formula	case	theory	remark	result
fluorinated monoclinic HfO2(001), with 7.6 bridging F per nm²	B atom (in B2H6; bonded to 3 H, and to O of the surface) of reacted B2H6 (rearranged), coverage 0.95 per nm²	HSE06 ΔSCF on r²SCAN+rVV10 geometries	not checked against measurements; one of several forms of this termination; the surface is metastable, as it has a lower form; other products may be lower	B 1s binding energy shift relative to B bonded to 4 H and B in gas-phase B$_2$H$_6$ -1.41 eV
clean, distorted cubic TaN(100) surface	B atom (bonded to 4 H and B; one of 2 alike) of intact adsorbed B2H6, at a coverage of 0.65/nm²	r²SCAN ΔSCF on r²SCAN+rVV10 geometries	not checked against measurements; the thin slab distorts; the surface is metastable, as it has a lower form; the slab is probably too thin, so it may be 0.4 eV off; at best metastable, as a reacted form is lower	E$_B$(B 1s) + Φ(adsorbate-free surface) − E$_B$(B 1s, B bonded to 4 H and B in B$_2$H$_6$ gas) -3.74 eV; B 1s XPS shift, initial-state part (ref. B bonded to 4 H and 1 B in B$_2$H$_6$ gas, Φ of adsorbate-free surface added) 0.66 eV; screening contribution to the B 1s binding energy shift with respect to B bound to 4 H and B in gaseous B$_2$H$_6$ (adsorbate-free surface work function added) -4.40 eV